First-principles data

CsGdTe4 (space group #125); HLE17; net magnetic moment μ 1.16 μB per atom